Compound & System & Method & Remark & Result \\
\hline
the reaction Mo(N(CH3)2)4* → Mo(CH3NCH2)(N(CH3)2)3* + H* on Mo(110) precovered with 11.4 O per nm² & 1.75 nm² cell & harmonic transition-state theory on rev-vdW-DF2 & this method missed its lab check on clean surfaces' barriers; includes a transfer of charge that depends on the cell, and is probably overstated; an adsorbed state may be short-lived; it may split as it lands; the layer has a lower arrangement that the search missed; may be too fast, as any rise to the separated fragments isn't counted & log10(k_1/s⁻¹), forward step, T = 200 °C 5.8; log10(k_1/s⁻¹), forward step, T = 300 °C 6.7; log10(k_1/s⁻¹), forward step, T = 400 °C 7.4 \\
Rh(cyclo-CH2CH2CHCHCH2CHCHCH)* → Rh* + cyclo-CH2CH2CHCHCH2CHCHCH* on Rh(211) & - & harmonic transition-state theory on rev-vdW-DF2 & this method missed its lab check on barriers; the barrier may be too low, as DFT didn't follow the whole path; DFT didn't follow the whole path & log10(k_1/s⁻¹), forward step, T = 200 °C 3.2; log10(k_1/s⁻¹), forward step, T = 300 °C 5.0; log10(k_1/s⁻¹), forward step, T = 400 °C 6.2; log10 of the reverse rate constant in s⁻¹ at 300 °C, per site at unit coverages 5.2 \\
reaction dmpd* → CH3C(CH2)CC(CH2)CH3* + H* on Ru(10-11) & dmpd: 2,4-dimethylpentadienyl & harmonic transition-state theory on optB88-vdW//rev-vdW-DF2 & the same calculation in rev-vdW-DF2 missed its lab check on barriers & log10(k_1/s⁻¹), forward step, T = 200 °C 10.7; log10(k_1/s⁻¹), forward step, T = 300 °C 11.2; log10(k_1/s⁻¹), forward step, T = 400 °C 11.5; log10 of the reverse rate constant in s⁻¹ at 300 °C, per site at unit coverages 6.4 \\
loss of one H atom from adsorbed CH3CCHC to the Al/Ir-terminated IrAl(110) surface, leaving CH2CCHC* and H* & - & harmonic transition-state theory on RPBE//rev-vdW-DF2 & - & log10(k_1/s⁻¹), forward step, T = 200 °C 2.2; log10(k_1/s⁻¹), forward step, T = 300 °C 3.8; log10(k_1/s⁻¹), forward step, T = 400 °C 4.9; log10 of the reverse rate constant in s⁻¹ at 300 °C, per site at unit coverages 5.6 \\
the reaction cyclo[C(CH2CH3)(SiI3)CHCHCHCH]* → cyclo[C(CH2CH3)(SiI2)CHCHCHCH]* + I* on Si-terminated CoSi2(111) & - & harmonic transition-state theory on rev-vdW-DF2 & this method missed its lab check on barriers & log10(k_1/s⁻¹), forward step, T = 200 °C 8.9; log10(k_1/s⁻¹), forward step, T = 300 °C 9.6; log10(k_1/s⁻¹), forward step, T = 400 °C 10.1; log10 of the reverse rate constant in s⁻¹ at 300 °C, per site at unit coverages -2.9; base-10 logarithm of the reactive sticking coefficient at 300 °C -2.3 \\
elementary step CHCH2OH* + * → CCH2OH* + H* on Ir(111) & - & harmonic transition-state theory on optB88-vdW//rev-vdW-DF2 & the same calculation in rev-vdW-DF2 missed its lab check on barriers & log10(k_1/s⁻¹), forward step, T = 200 °C 9.3; log10(k_1/s⁻¹), forward step, T = 300 °C 9.9; log10(k_1/s⁻¹), forward step, T = 400 °C 10.4; log10 of the reverse rate constant in s⁻¹ at 300 °C, per site at unit coverages 4.3 \\
the reaction Al(CH3)3* → Al(CH3)2* + CH3* on Al-terminated θ-CuAl2(001) precovered with 2.2 acac per nm² & 1.83 nm² cell, acac: acetylacetonate & harmonic transition-state theory on r2SCAN+rVV10//rev-vdW-DF2 & the same calculation in rev-vdW-DF2 missed its lab check on clean surfaces' barriers; the layer has a lower arrangement that the search missed; the layer rearranges into a higher form than its reference, and a lower one may exist; the barrier may be too low, as DFT didn't follow the whole path; getting through the layer probably has a higher barrier & log10(k_1/s⁻¹), forward step, T = 200 °C 0.7; log10(k_1/s⁻¹), forward step, T = 300 °C 2.2; log10(k_1/s⁻¹), forward step, T = 400 °C 3.3; log10(reaction probability per collision from the gas) at 300 °C, site blocking by the layer ignored -9.9 \\
c-[CH(O)CH2CHCHCHCHCH2CH]* + O* → c-[C(O)CH2CHCHCHCHCH2CH]* + OH* on Cu(111) & - & harmonic transition-state theory on RPBE//rev-vdW-DF2 & - & common logarithm of the rate constant of the forward reaction in s⁻¹ per site, at 200 °C and unit coverages 7.1; common logarithm of the rate constant of the forward reaction in s⁻¹ per site, at 300 °C and unit coverages 8.4; common logarithm of the rate constant of the forward reaction in s⁻¹ per site, at 400 °C and unit coverages 9.3; log10 of the reverse rate constant in s⁻¹ at 300 °C, per site at unit coverages -0.7 \\